Calculated properties

1. ZrHf3O8 (space group P-42m, #111), +2.4% isotropic strain within the (001) plane: PBE V/N 11.8 A^3/atom
2. Nb2ZrN3 (space group Immm, #71), -1% isotropic strain within the (001) plane: PBEsol mean density of states in a window of roughly ±0.2 eV centred on EF 0.362 states/eV per atom, strain energy 4.012 meV/atom, mean in-plane stress σ∥ (positive = tensile) -5.715 GPa
3. Sn4SiGe3 (space group Cm, #8), -1.5% isotropic strain within the (001) plane: PBEsol calculated band gap 0.00 eV
4. TaMo4 (space group Fmmm): PBE lattice parameter along the a axis 3.188 Å, unit cell dimension b 4.540 Å, length of lattice vector c 22.38 Å, mass density 11.58 g/cc, average nearest-neighbour interatomic distance 2.726 Å